Within DFT (PBE), the (110) face of fcc copper (slab thickness = 6.3 Å) is found to have a work function of 4.22 eV. Experimentally, it has a work function of 4.7 eV (fcc, (110) face).